DFT results

Ti$_3$SiO$_8$ (Cm, No. 8), vanadium dopant on a Ti site (5-fold site), 1 out of 9 | LDA+U | net spin magnetic moment per cell: 1 μ_B | max. atomic spin moment m$_s$: 0.979 μ_B
Zr6RuIn (R-3), (10-10) surface, 7.0 Å film | r2SCAN meta-GGA | WF: 3.70 eV
HfZr$_2$Ga$_2$ (P4/mbm, No. 127) | DFT (PBEsol) | formation energy from the elements: -0.57 eV/atom
BaAlSiF (P4/nmm, No. 129), neutral F vacancy defect, 32-atom host supercell | vdW-DF2 | calculated E$_{LUMO}$ − E$_{HOMO}$: 0.000 eV
Tl$_2$HgGeTe$_4$ (I-42m, No. 121), (1 0 0) facet, 12.5 Å thick film | N12 (remark: doubtful: it includes the strain energy of another functional's geometry) | surface energy σ: 0.09 J m-2
Al$_3$NiTe$_4$Br$_4$ (P1, No. 1) | r2SCAN+D3(BJ) | max. atomic spin moment m$_s$: 0.938 μ_B
Ta$_2$PtAl$_3$ (R-3m, No. 166), neutral N interstitial defect, 24-atom host supercell | HSE12 | DOS within ~0.4 eV of E$_F$: 0.239 states/eV per atom
SiGe (P1, No. 1), neutral Si vacancy defect (site 4 of 7), 28-atom host supercell | mBEEF | calculated E$_{LUMO}$ − E$_{HOMO}$: 0.000 eV